Simulation summary

## Ta3HfBe8 (space group Fmmm)
PBEsol+SOC results
DOS near EF (about ±0.4 eV): 0.375 states/eV per atom

## LiAu2F4 (space group Fd-3m)
LDA results
DOS near EF (about ±0.4 eV): 1.351 states/eV per atom